DFT results

At the DFT-PBEsol level, Pt3Cd2Cu [P-3m1] shows a V/N of 16 Å3/atom.